First-principles data

1. ScHfMo4 (F-43m): SOGGA mean atomic volume 17.5 Å3/atom
2. NaHS (sodium hydrosulfide) (I4/m), -2.4% biaxial strain in the (001) plane: HSE calculated E_gap 3.92 eV
3. HgSbP (R3m), on the lattice of HgAsP: GGA-PBEsol (remark: doubtful) mean nearest-neighbour distance 2.756 Å
4. Ta2Co3Al (Cmmm): r²SCAN (remark: without LO-TO splitting) highest phonon wavenumber at q = 0 (without LO–TO splitting) 396 1/cm